First-principles data

Q: What does B3LYP-D4/C-PCM give for the intermediate in the aqueous cleavage of the Si-O bond of Si(OSiH3)(OH)2-OSiH3 (a cluster model of SiO2) by F⁻ (4 further explicit waters, etchant at 1 mol/L, associative path; at this point: adduct)?
A: The interatomic distance r(Si-O) for the bond to the departing group is 1.762 angstrom, the new-bond length d(Si–F) is 1.747 angstrom and the angle between the newly bound group and the leaving group at the reaction center is 178 deg.

Q: What does spin-polarized r2SCAN+rVV10 on geometries relaxed without spin give for a short-circuited capacitor of monoclinic P21/c HfO₂ (001) between Ta-terminated TaN(111) electrodes (8 cation planes thick, clamped to the polar phase's lattice, twofold axis a along the polar phase's long axis, rock-salt TaN strained to fit the film, abrupt single-domain model) (remark: not checked against measurements; an electrode reconstructed in the reference capacitor)?
A: The total energy of the capacitor minus that of its polar-film counterpart is 3 meV per formula unit.

Q: What does harmonic transition-state theory on optB88-vdW//rev-vdW-DF2 give for the reaction Ni(CH2CHCH2)2* → Ni(CH2CHCH2)* + CH2CHCH2* on Ni-terminated δ-Ni2Si(100) (axes b < a < c) precovered with 13.4 Si per nm² (1.05 nm² cell) (remark: the same calculation in rev-vdW-DF2 missed its lab check on clean surfaces' barriers; the surface itself rearranges; may be too fast, as any rise to the separated fragments isn't counted)?
A: The log₁₀ of the forward rate constant kf (s⁻¹) at 200 °C is 11.3, the log₁₀ of the forward rate constant kf (s⁻¹) at 300 °C is 11.5, the log₁₀ of the forward rate constant kf (s⁻¹) at 400 °C is 11.7 and the log10 of the reactive sticking probability at 300 °C is 0.0.

Q: What does transition-state theory on PBEsol give for a single Ir adatom at a B step (with a triangular microfacet) of Pd(111) (remark: the same calculation in r2SCAN+rVV10 missed its lab check on barriers; the adatom is metastable, as it's lower once it enters or rearranges the surface)?
A: The Γ_hop per path for step descent at 25 °C is 0.022 s⁻¹, the Γ_hop per path for step descent at 100 °C is 14 s⁻¹, the Γ_hop per path for step descent at 250 °C is 22000 s⁻¹ and the Γ_hop per path for step descent at 400 °C is 1.3e+06 s⁻¹.

Q: What does RPBE on r2SCAN geometries give for Ga diffusion via vacancies in Al₃Ni₂ (space group #164) (on Ni's site, paired with a vacancy of Ni) (remark: not checked against measurements)?
A: The vacancy–solute binding energy, positive for attraction is 0.18 eV.

Q: What does ωB97M-V//r2SCAN+rVV10 give for the ligand transfer F* + SnCl4 → Cl* + SnFCl3, which hands Cl to a top Al atom (originally bonded to 2 O and 2 F) on α-Al₂O₃(0001) slab with a fluorinated surface holding 10.2 F per nm² (1.37 nm² cell) (remark: r2SCAN+rVV10 missed its lab check on barriers; a higher saddle may lie on the way; no saddle was found; the barrier from the intact adsorbed state is unknown; the starting site has a lower form)?
A: The overall barrier including desorption (largest rise from any state to a later one) is 1.18 eV.

Task: estimate the r2SCAN result for nickel monoaluminide (space group #221) (under a constant hydrostatic tension of 2 GPa, in tension along [100], other stresses relaxed, stress and strain counted from the hydrostatic state).
Answer: lateral strain ε_lat normal to the plane containing the load axis and [010] at 15% longitudinal tensile strain -5.5 %, lateral strain ε_lat normal to the plane containing the load axis and [010] at 17.5% longitudinal tensile strain -6.3 %, lateral strain ε_lat normal to the plane containing the load axis and [010] at 20% longitudinal tensile strain -7.1 %, lateral strain ε_lat normal to the plane containing the load axis and [010] at 22.5% longitudinal tensile strain -7.8 %, lateral strain ε_lat normal to the plane containing the load axis and [010] at 25% longitudinal tensile strain -8.5 % and lateral strain ε_lat normal to the plane containing the load axis and [010] at 27.5% longitudinal tensile strain -9.0 %

Task: estimate the transition-state theory with Eckart tunneling on ωB97M-V//ωB97X-D3(BJ) result for the gas-phase reaction of AlH(CH₃)₂ with (CH₃)₂NNH₂ to form Al(CH₃N(CH₃)NH)(CH₃)₂ by proton transfer and H₂ elimination (remark: this method missed its lab check on rates).
Answer: log10 of the ratio of reaction rate to collision rate at 100 °C in the high-pressure limit -6.4, log10 of the ratio of reaction rate to collision rate at 200 °C in the high-pressure limit -6.3, log10 of the ratio of reaction rate to collision rate at 300 °C in the high-pressure limit -6.3 and log10 of the ratio of reaction rate to collision rate at 400 °C in the high-pressure limit -6.2